Calculated properties

RPBE on rescaled r²SCAN geometries predicts that Bᵢ diffusion in molybdenum hemicarbide (Mo₂C) in Pbcn (remark: not checked against measurements) has a migration barrier for diffusion in three dimensions (without zero-point energy) of 2.72 eV and a migration barrier for diffusion in three dimensions (with zero-point energy from r2SCAN) of 2.70 eV.
rev-vdW-DF2 predicts that atomic Br adsorbed on Sc/Si-terminated ScSi(010) (axes c < a < b) has a zero-point energy change on adsorption of 0.02 eV, a net Bader charge on the adsorbate of -0.74 e, a work function change on adsorption (one adsorbate per 1.16 nm²) of 0.54 eV and a highest harmonic wavenumber of the adsorbate of 129 cm-1.
HSE06 on r²SCAN geometries predicts that a Ga atom (bonded to 4 O; 3.31 Å from the defect) at an O vacancy (charge 0; the missing O was bonded to 3 Ga; nearest metals Ga at 1.4 Å, Ga at 2.2 Å, Ga at 2.8 Å, Zn at 3.3 Å and Ga at 3.3 Å) in non-crystalline Ga-Zn oxide of metal composition Ga:Zn = 2:1 (remark: such values missed their lab check; a learned potential made the glass) has a quadrupole coupling C_Q of ⁷¹Ga of -14.3 MHz.
r²SCAN+rVV10 predicts that ZrCl₄ adsorbed on GaAs(110) with one OH on each top Ga and one H on each top As (coverage 0.74 per nm², intact) (remark: not checked against measurements; the surface is metastable, as it has a lower form; at best metastable, as a reacted form is lower in r2SCAN+rVV10) has an adsorption energy (negative if bound) of -1.70 eV.
harmonic transition-state theory on r²SCAN+rVV10//rev-vdW-DF2 predicts that Hf(NH₃)I₂* → Hf(NH₂)(HI)I* on Hf/N-terminated HfN(100) (remark: the same calculation in rev-vdW-DF2 missed its lab check on barriers; only an estimate, as no saddle converged) has a log10 of the forward rate constant in s⁻¹ (200 °C) of -2.9, a log10 of the forward rate constant in s⁻¹ (300 °C) of -0.1, a log10 of the forward rate constant in s⁻¹ (400 °C) of 1.8 and a log10 of the backward rate constant in s⁻¹ (300 °C) of 11.0.
binary-encounter-Bethe (BEB) theory on G0W0 levels//ωB97X-D3(BJ) predicts that gaseous SiMeCl2 (name: dichloro(methyl)silicon) (remark: not checked against measurements) has an electron energy at the peak of the ionization cross section of 66 eV.
r²SCAN on HSE06 geometries gives W_Al in 2H-aluminium nitride (charge +1, spin 1, about C3v symmetry, nucleus: N with 3 Al at 1.91 Å and 1 W at 2.09 Å, 2.09 Å from the atom with the most spin) a quadrupole coupling eQVzz/h of ¹⁴N of 0.90 MHz and a net spin on the atom (in its Voronoi cell) of 0.096 electrons.
PBE0-D3(BJ)/SMD//B3LYP-D4 gives the acid (H₃O⁺) hydrolysis of the Ga–O bond of the Ga silicate cluster model Ga(OH)₂(H₂O)–OSi(OH)₃ in water (3 further explicit waters, etchant at 1 mol/L, hydrolysis) (remark: this method missed its lab check; the metal has fewer neighbors than in many solids, so may react far more easily than its film; the metal may hold too few waters; ωB97M-V's barriers on metals are below measured ones; forms with a further bridge, which can be much lower, were left out) a Gibbs energy barrier at 25 °C (largest rise from the reactants or any minimum reached first) of 21.2 kJ/mol and a log10 of the Eyring rate per bond in s⁻¹ (25 °C, 1 mol/L of etchant) of 9.1.
transition-state theory with Eckart tunneling on PBE0-D3(BJ)//ωB97X-D3(BJ) predicts that the gas-phase ligand-exchange reaction SiH(OCH₃)₃ + AlH₃ → SiH₂(OCH₃)₂ + AlH₂(CH₃O) (remark: not checked against measurements; overstated, as the saddle lies below the reactants) has a log10 of the rate constant in cm³ molecule⁻¹ s⁻¹ (100 °C, high-pressure limit) of -9.4, a log10 of the rate constant in cm³ molecule⁻¹ s⁻¹ (200 °C, high-pressure limit) of -9.9, a log10 of the rate constant in cm³ molecule⁻¹ s⁻¹ (300 °C, high-pressure limit) of -10.5 and a log10 of the rate constant in cm³ molecule⁻¹ s⁻¹ (400 °C, high-pressure limit) of -11.0.
HSE06 on r²SCAN geometries predicts that AlSb (F-43m) with a substitutional cadmium concentration of 1.1×10²¹ cm⁻³ (6.25% of the aluminum sublattice) (periodic array of neutral dopants, at the undoped r2SCAN+rVV10 lattice, no spin-orbit coupling) (remark: not checked against measurements) has a Fermi level below the valence band edge (undoped host with as many holes in rigid bands) of 0.277 eV and a density of states at the Fermi level (undoped host with as many holes in rigid bands) of 6.1e+21 per eV per cm³.
r²SCAN+rVV10//rev-vdW-DF2 gives the surface reaction SiH₄(a) → SiH₃(a) + H(a) on the Si termination of NbSi₂(101̄2) in the presence of 13.7 preadsorbed Si atoms per nm² (1.53 nm² cell) (remark: the same calculation in rev-vdW-DF2 missed its lab check on clean surfaces' barriers; the layer has a lower arrangement that the search missed) an activation barrier from the adsorbed reactant of 0.56 eV, a reverse activation barrier from the separately adsorbed products of 1.59 eV and an energy of the transition state relative to the gas-phase reactant of 0.29 eV.
HSE06-D3(BJ)//r²SCAN+rVV10 gives the etch step NF3(g) → F (on 1 Ti) + F (on 2 Ti) + NF (on 1 O), which frees NOF, with the surface's Ti-O and Ti-O parted (NF3 breaking its N-F bond) on bare anatase TiO2(101) (1.16 nm² cell) (remark: not checked against measurements) an activation barrier (from the adsorbed state) of 1.08 eV, a transition-state energy (relative to the separated reactants) of 0.73 eV, a reverse barrier of 4.37 eV and an overall barrier (largest rise from any state to a later one) of 1.08 eV.
HSE predicts that F_O in sinoite (disilicon dinitride oxide) (net spin 1 μB at charge 0 and 0 μB at charge -1, in a metastable form at charge -1) (remark: one charge is never the lowest (negative U); such values missed their lab check) has a relaxation energy (charge 0, from the geometry of charge -1) of 1.43 eV, a Huang Rhys factor (charge 0, from the geometry of charge -1) of 33, an effective phonon energy (charge 0, along the 0/-1 configuration coordinate) of 38 meV, a relaxation energy (charge -1, from the geometry of charge 0) of 1.45 eV, a Huang Rhys factor (charge -1, from the geometry of charge 0) of 32 and an effective phonon energy (charge -1, along the 0/-1 configuration coordinate) of 39 meV.
r²SCAN with HSE06 band edges gives Be on Zn's site in MgZn7Se8 in F-43m (an ordered alloy, on the 24g site with 4 Se neighbours at a mean 2.46 Å, with the pure elements as reservoirs) (remark: not checked against measurements) a formation energy with Fermi level in mid gap of 0.05 eV and a most stable charge with Fermi level in mid gap of 0.00 e.
HISS predicts that Cu_La in A-type lanthanum sesquioxide (net spin 1 μB at charge +1 and 0 μB at charge 0) (remark: it has rearranged away from the named sites; the same atoms are lower as another defect; such values missed their lab check) has an emission width at 0 K (electron capture at charge +1) of 0.48 eV.
PBEsol on rescaled r²SCAN geometries gives P bound to the Al vacancy in titanium trialuminide (TiAl₃) in I4/mmm (the lowest of the inequivalent Al sites, P next to 4 Ti and 8 Al) (remark: not checked against measurements) a binding energy of interstitial P to the vacancy (positive if they attract, without zero-point energy) of 4.62 eV and a binding energy of interstitial P to the vacancy (positive if they attract, with zero-point energy from r2SCAN) of 4.64 eV.
r²SCAN+rVV10 gives a free-standing (001) film of 6 cation layers cut from polar orthorhombic (Pca21) HfO2 (polar axis c, 1×2 cell, with 2 × (OH⁻ added on the positive face and H⁺ added on the negative face), doped with 2 Lu for Hf and 1 O vacancy per 52 Å² cell, dopants in the outermost cation layer at the polarization's positive face) (remark: not checked against measurements; includes a lasting rearrangement of the host) a mean change on doping in the bond vectors of cation layer 1 (counted from the polarization's positive face) of 0.54 Å, a mean change on doping in the bond vectors of cation layer 2 (counted from the polarization's positive face) of 0.18 Å, a mean change on doping in the bond vectors of cation layer 3 (counted from the polarization's positive face) of 0.05 Å, a mean change on doping in the bond vectors of cation layer 4 (counted from the polarization's positive face) of 0.02 Å, a mean change on doping in the bond vectors of cation layer 5 (counted from the polarization's positive face) of 0.01 Å and a mean change on doping in the bond vectors of cation layer 6 (counted from the polarization's positive face) of 0.01 Å.
r²SCAN+rVV10 predicts that orthorhombic antipolar HfO₂ (space group No. 61, Pbca) containing yttrium on 6.25% and tungsten on 3.12% of its cation sites (stress-free, one quasi-random Hf29Y2WO64 cell) (remark: not checked against measurements) has a shortest edge of the pseudocubic cell of 5.006 Å, a middle edge of the pseudocubic cell of 5.062 Å and a longest edge of the pseudocubic cell of 5.229 Å.
transition-state theory on rev-vdW-DF2//r²SCAN+rVV10 gives the ligand transfer O* + BF3 → O-BF2* + F*, which hands F to a top Zn atom (originally bonded to 3 O) on bare wz-ZnO(101̄0) (1.34 nm² cell) (remark: not checked against measurements; a higher saddle may lie on the way; the saddle covers only a later part of the step) a log10 of the rate constant of crossing the barrier in s⁻¹ (from the adsorbed state, 150 °C) of 7.7, a log10 of the rate constant of crossing the barrier in s⁻¹ (from the adsorbed state, 250 °C) of 8.8 and a log10 of the rate constant of crossing the barrier in s⁻¹ (from the adsorbed state, 350 °C) of 9.5.
r²SCAN on r²SCAN+rVV10 geometries gives an O atom (in a molecule with no bond to the surface; bonded to C and Hf; accepting an H bond from O) of intact adsorbed Hf(MeCp)2Me(OMe) on hydroxylated alpha-phase Al₂O₃ (0001) with 15.3 × 10¹⁴ bridging OH groups per cm² (coverage 0.73 per nm²) a Bader charge of O (ground state) of -1.20 e, a Bader charge of O (with the core hole, counting its charge) of -0.70 e and an adsorbate's gain of Bader electrons with the core hole (which overstates the charge transfer) of 0.07.
PBEsol ΔSCF on r²SCAN geometries predicts that Ge on Si's site next to interstitial Li in alpha-quartz SiO2 in P3221 (charge +1, atom: O with 1 Si at 1.64 Å, 1 Ge at 1.77 Å and 1 Li at 1.93 Å, 1.8 Å from the defect) (remark: such values missed their lab check) has a core-level O 1s binding-energy shift (relative to the perfect crystal) of 1.22 eV.
r²SCAN gives an O atom (bonded to 3 In; 2.65 Å from the defect) at an O vacancy with one H 2.5 Å away (charge -1; as H on metal; the missing O was bonded to 3 In; the metals nearest to the vacant site are In at 1.7 Å, In at 2.0 Å, In at 2.5 Å, In at 3.3 Å and In at 4.0 Å) in a-In₂O₃ (remark: not checked against measurements; a learned potential made the glass; it may ionize in a larger cell; metals trap two of the electrons, and in HSE06 such forms are almost never as stable as charge +1; without the cell's charged background, about 0.2 eV higher per unit of positive charge; with the core hole its sign may differ) an initial-state O 1s binding-energy shift (relative to its element's mean in the defect-free film) of -0.30 eV and an initial-state O 1s binding-energy shift (relative to the same atom without the defect) of 0.31 eV.
DD-PBE0 on r²SCAN geometries predicts that one excess Sb atom in hydrogenated a-Si with 10% H (charge +1, Fermi level at mid-gap, mean over cells' lowest sites) (remark: not checked against measurements; a learned potential made the glass; an electronic state is unsure; the glass settled further in some cells) has a solution energy (against a free Sb atom) of -2.49 eV.
r²SCAN+rVV10 predicts that F-adsorbed W(100) (θ = 1.3 F/nm², initially adsorbate-free surface) (0.80 nm² cell) (remark: r2SCAN+rVV10's magnetism here may be an artefact) has a mean Bader charge before the modification (surface W bonded to 1 F of the added atoms) of -0.11 e, a mean Bader charge after the modification (surface W bonded to 1 F of the added atoms) of 0.51 e, a mean length of the intact back bonds to W before the modification (surface W bonded to 1 F of the added atoms) of 2.730 Å and a mean length of the intact back bonds to W after the modification (surface W bonded to 1 F of the added atoms) of 2.781 Å.